At the DFT (r2SCAN) level, an In atom (bonded to 6 O; 3.62 Å from the defect) at an O vacancy (charge 0; the missing O was bonded to 1 In and 2 Ga; nearest metals In at 1.6 Å, Ga at 1.7 Å, Ga at 2.2 Å, Zn at 3.4 Å and Zn at 3.5 Å) in amorphous In-Ga-Zn-O (In:Ga:Zn = 2:1:1) (remark: such values missed their lab check, which had only other elements; a learned potential made the glass) shows a quadrupole coupling C_Q of ¹¹⁵In of -123 MHz and a field-gradient asymmetry η of 0.78. According to LAK on r2SCAN geometries, an In atom (bonded to 5 O and 1 H; to 5 O without the defect; 1.99 Å from the defect) at interstitial H (charge -1; as H on metal; nearest metals Ga at 1.9 Å, Ga at 2.0 Å, In at 2.0 Å, Zn at 2.6 Å and In at 3.3 Å) in amorphous In-Ga-Zn-O (In:Ga:Zn = 2:3:1) (remark: such values missed their lab check, which had only other elements; a learned potential made the glass; usually not the lowest form at this charge) has a quadrupole coupling C_Q of ¹¹⁵In of -118 MHz. According to HSE06 on r2SCAN geometries, an In atom (bonded to 5 O; 3.30 Å from the defect) at interstitial H (charge -1; as H on metal; nearest metals In at 1.9 Å, In at 2.0 Å, In at 2.8 Å, In at 3.0 Å and In at 3.3 Å) in glassy In2O3 (remark: such values missed their lab check, which had only other elements; a learned potential made the glass; usually not the lowest form at this charge) has a quadrupole coupling C_Q of ¹¹⁵In of 214 MHz. According to DFT (r2SCAN), an In atom (bonded to 5 O at 2.00 to 2.31 Å) in amorphous In-Ga-Zn oxide (In:Ga:Zn = 10:1:1) (defect-free, quenched sample 7) (remark: such values missed their lab check, which had only other elements; a learned potential made the glass) has a quadrupole coupling C_Q of ¹¹⁵In of -351 MHz and a field-gradient asymmetry η of 0.36. At the HSE06 on r2SCAN geometries level, an In atom (bonded to 6 O; 3.71 Å from the defect) at interstitial H (charge +1; as a hydroxyl; nearest metals Ga at 2.5 Å, In at 2.7 Å, Ga at 2.9 Å, In at 3.1 Å and Zn at 3.1 Å) in amorphous InGaZnO4 (cooled at 3 K/ps) (remark: such values missed their lab check, which had only other elements; a learned potential made the glass) shows a quadrupole coupling C_Q of ¹¹⁵In of -188 MHz. At the LAK on r2SCAN geometries level, an In atom (with a share of the trapped electrons; neighbours O at 2.14, 2.19 and 2.22 Å; nearest metal In at 2.86 Å; 1.79 Å from the defect) at an O vacancy (charge 0; the missing O was bonded to 3 In and 1 Zn; nearest metals In at 1.8 Å, In at 2.0 Å, Zn at 2.5 Å, In at 2.7 Å and In at 3.5 Å) in In-Zn-O in the amorphous phase (In:Zn at. ratio 1:3) (remark: such values missed their lab check, which had only other elements; a learned potential made the glass; it may ionize in a larger cell) shows a quadrupole coupling C_Q of ¹¹⁵In of -298 MHz and a field-gradient asymmetry η of 0.60. According to HSE06 on r2SCAN geometries, an In atom (bonded to 5 O; 3.27 Å from the defect) at an O vacancy holding two H (charge 0; as two H on metals; the missing O was bonded to 1 In and 2 Ga; nearest metals Ga at 2.0 Å, Ga at 2.1 Å, In at 2.4 Å, In at 2.9 Å and Ga at 3.6 Å) in In-Ga-O in the amorphous phase (In:Ga at. ratio 2:1) (remark: such values missed their lab check, which had only other elements; a learned potential made the glass) has a quadrupole coupling C_Q of ¹¹⁵In of 216 MHz. At the DFT (r2SCAN) level, an In atom (bonded to 6 O; 2.44 Å from the defect) at interstitial H (charge -1; as a hydroxyl; nearest metals In at 2.4 Å, In at 2.6 Å, In at 2.8 Å, In at 2.8 Å and In at 3.5 Å) in In-Ga-O in the amorphous phase (In:Ga at. ratio 3:1) (remark: such values missed their lab check, which had only other elements; a learned potential made the glass; it may ionize in a larger cell; metals trap two of the electrons, and in HSE06 such forms are almost never as stable as charge +1; includes a lasting rearrangement of the glass) shows a quadrupole coupling C_Q of ¹¹⁵In of -138 MHz and a field-gradient asymmetry η of 0.88. At the DFT (r2SCAN) level, an In atom (bonded to 6 O at 2.13 to 2.25 Å) in amorphous In-Ga-Zn-O (In:Ga:Zn = 2:1:3) (non-defective cell, melt-quench realization 3) (remark: such values missed their lab check, which had only other elements; a learned potential made the glass) shows a quadrupole coupling C_Q of ¹¹⁵In of 153 MHz and a field-gradient asymmetry η of 0.82. At the HSE06 on r2SCAN geometries level, an In atom (with a share of the trapped electrons; neighbours O at 2.12, 2.20, 2.21 and 2.34 Å; nearest metal Ga at 2.69 Å; 4.77 Å from the defect) at interstitial H (charge -1; as a hydroxyl; nearest metals Ga at 2.3 Å, In at 2.5 Å, Ga at 2.5 Å, In at 2.6 Å and In at 2.9 Å) in amorphous In-Ga-Zn-O (In:Ga:Zn = 3:2:1) (remark: such values missed their lab check, which had only other elements; a learned potential made the glass; metals trap two of the electrons, and in HSE06 such forms are almost never as stable as charge +1; includes a lasting rearrangement of the glass; the sign means little, as η is near 1) shows a quadrupole coupling C_Q of ¹¹⁵In of 206 MHz and a field-gradient asymmetry η of 0.91. At the DFT (r2SCAN) level, an In atom (bonded to 5 O at 2.11 to 2.16 Å) in In-Zn-O in the amorphous phase (In:Zn at. ratio 2:1) (non-defective cell, melt-quench realization 5) (remark: such values missed their lab check, which had only other elements; a learned potential made the glass) shows a quadrupole coupling C_Q of ¹¹⁵In of -179 MHz and a field-gradient asymmetry η of 0.70. According to HSE06 on r2SCAN geometries, an In atom (bonded to 6 O at 2.09 to 2.62 Å) in amorphous In-Zn oxide (In:Zn = 5:1) (defect-free, quenched sample 7) (remark: such values missed their lab check, which had only other elements; a learned potential made the glass) has a quadrupole coupling C_Q of ¹¹⁵In of -311 MHz. According to HSE06 on r2SCAN geometries, an In atom (bonded to 5 O at 2.07 to 2.33 Å) in amorphous In-Ga-Zn oxide (In:Ga:Zn = 5:1:6) (defect-free, quenched sample 5) (remark: such values missed their lab check, which had only other elements; a learned potential made the glass) has a quadrupole coupling C_Q of ¹¹⁵In of -181 MHz. According to DFT (r2SCAN), an In atom (bonded to 6 O at 2.13 to 2.27 Å) in amorphous In-Ga-Zn-O (In:Ga:Zn = 3:1:1) (non-defective cell, melt-quench realization 5) (remark: such values missed their lab check, which had only other elements; a learned potential made the glass) has a quadrupole coupling C_Q of ¹¹⁵In of -121 MHz and a field-gradient asymmetry η of 0.69. According to DFT (r2SCAN), an In atom (bonded to 6 O; 2.56 Å from the defect) at interstitial H (charge -1; as a hydroxyl; nearest metals Zn at 2.3 Å, Zn at 2.5 Å, In at 2.6 Å, In at 2.6 Å and In at 2.8 Å) in amorphous In-Zn oxide (In:Zn = 1:2) (remark: such values missed their lab check, which had only other elements; a learned potential made the glass; it may ionize in a larger cell; metals trap two of the electrons, and in HSE06 such forms are almost never as stable as charge +1; includes a lasting rearrangement of the glass) has a quadrupole coupling C_Q of ¹¹⁵In of 65 MHz and a field-gradient asymmetry η of 0.89. At the LAK on r2SCAN geometries level, an In atom (bonded to 6 O; 3.75 Å from the defect) at an O vacancy holding one H (charge -1; as H on metal; the missing O was bonded to 1 In and 3 Zn; nearest metals Zn at 1.7 Å, Zn at 1.9 Å, In at 2.1 Å, Zn at 2.6 Å and Zn at 2.9 Å) in In-Zn-O in the amorphous phase (In:Zn at. ratio 1:5) (remark: such values missed their lab check, which had only other elements; a learned potential made the glass; it may ionize in a larger cell; metals trap two of the electrons, and in HSE06 such forms are almost never as stable as charge +1) shows a quadrupole coupling C_Q of ¹¹⁵In of -179 MHz. According to DFT (r2SCAN), an In atom (bonded to 6 O; 2.85 Å from the defect) at an O vacancy with one H 3.0 Å away (charge +1; as H on metal; the missing O was bonded to 2 In and 2 Ga; the metals nearest to the vacant site are In at 2.2 Å, Ga at 2.4 Å, Ga at 2.4 Å, In at 2.8 Å and Ga at 3.4 Å) in In-Ga-O in the amorphous phase (In:Ga at. ratio 1:1) (remark: such values missed their lab check, which had only other elements; a learned potential made the glass) has a quadrupole coupling C_Q of ¹¹⁵In of -299 MHz and a field-gradient asymmetry η of 0.48. According to HSE06 on r2SCAN geometries, an In atom (neighbours O at 2.18, 2.19, 2.19, 2.21 and 2.23 Å; H at 1.96 Å; nearest metal In at 3.05 Å; 1.96 Å from the defect) at interstitial H (charge -1; as H on metal; nearest metals In at 2.0 Å, In at 2.0 Å, Zn at 2.6 Å, Zn at 3.0 Å and Ga at 3.2 Å) in amorphous In-Ga-Zn-O (In:Ga:Zn = 5:1:3) (remark: such values missed their lab check, which had only other elements; a learned potential made the glass; usually not the lowest form at this charge) has a quadrupole coupling C_Q of ¹¹⁵In of 121 MHz and a field-gradient asymmetry η of 0.76. According to HSE06 on r2SCAN geometries, an In atom (bonded to 5 O; to 6 O without the defect; 2.37 Å from the defect) at an O vacancy (charge +2; the missing O was bonded to 3 In and 1 Ga; nearest metals Ga at 2.3 Å, In at 2.3 Å, In at 2.4 Å, In at 2.7 Å and Ga at 2.9 Å) in amorphous In-Ga oxide (In:Ga = 1:2) (remark: such values missed their lab check, which had only other elements; a learned potential made the glass) has a quadrupole coupling C_Q of ¹¹⁵In of 254 MHz. According to DFT (r2SCAN), an In atom (bonded to 6 O; to 5 O without the defect; 3.90 Å from the defect) at an O vacancy with one H 2.5 Å away (charge -1; as H on metal; the missing O was bonded to 4 In; the metals nearest to the vacant site are In at 1.9 Å, In at 2.0 Å, In at 2.0 Å, In at 2.4 Å and In at 3.7 Å) in amorphous In-Ga-Zn oxide (In:Ga:Zn = 4:1:1) (remark: such values missed their lab check, which had only other elements; a learned potential made the glass; the structure isn't a minimum in HSE06; it may ionize in a larger cell; metals trap two of the electrons, and in HSE06 such forms are almost never as stable as charge +1; includes a lasting rearrangement of the glass) has a quadrupole coupling C_Q of ¹¹⁵In of -203 MHz and a field-gradient asymmetry η of 0.49. At the DFT (r2SCAN) level, an In atom (bonded to 6 O at 2.10 to 2.29 Å) in amorphous In-Ga-Zn oxide (In:Ga:Zn = 1:1:2) (defect-free, quenched sample 8) (remark: such values missed their lab check, which had only other elements; a learned potential made the glass) shows a quadrupole coupling C_Q of ¹¹⁵In of -153 MHz and a field-gradient asymmetry η of 0.78. According to LAK on r2SCAN geometries, an In atom (bonded to 5 O; 3.30 Å from the defect) at an O vacancy (charge +2; the missing O was bonded to 2 In, 1 Ga and 1 Zn; nearest metals Ga at 2.1 Å, Zn at 2.4 Å, In at 2.4 Å, In at 2.7 Å and Ga at 3.0 Å) in amorphous In-Ga-Zn-O (In:Ga:Zn = 2:1:2) (remark: such values missed their lab check, which had only other elements; a learned potential made the glass; includes a lasting rearrangement of the glass) has a quadrupole coupling C_Q of ¹¹⁵In of 161 MHz. At the DFT (r2SCAN) level, an In atom (bonded to 6 O; to 5 O without the defect; 2.74 Å from the defect) at interstitial H (charge -1; as a hydroxyl; nearest metals Ga at 2.5 Å, Ga at 2.7 Å, In at 2.7 Å, In at 2.7 Å and Zn at 2.8 Å) in amorphous In-Ga-Zn-O (In:Ga:Zn = 1:4:1) (remark: such values missed their lab check, which had only other elements; a learned potential made the glass; metals trap two of the electrons, and in HSE06 such forms are almost never as stable as charge +1; includes a lasting rearrangement of the glass; the sign means little, as η is near 1) shows a quadrupole coupling C_Q of ¹¹⁵In of -139 MHz and a field-gradient asymmetry η of 0.96. At the HSE06 on r2SCAN geometries level, an In atom (bonded to 5 O; 2.95 Å from the defect) at interstitial H (charge -1; as a hydroxyl; nearest metals Zn at 2.5 Å, Zn at 2.5 Å, In at 2.6 Å, In at 2.9 Å and In at 3.1 Å) in In-Zn-O in the amorphous phase (In:Zn at. ratio 1:1) (remark: such values missed their lab check, which had only other elements; a learned potential made the glass; it may ionize in a larger cell; metals trap two of the electrons, and in HSE06 such forms are almost never as stable as charge +1; includes a lasting rearrangement of the glass) shows a quadrupole coupling C_Q of ¹¹⁵In of 298 MHz.